Calculated properties

Crystal  Method  Remark  Energy barrier from the in-pore well to the highest point of the permeation path [eV]
one H2O molecule on free-standing pristine monolayer InSe  HSE06-D3(BJ) on r2SCAN+rVV10 geometries  r2SCAN+rVV10 missed its lab check on the few such cases measured; bonds of the sheet break open; an electronic state is unsure; partly strain, at r2SCAN+rVV10's lattice constant  0.73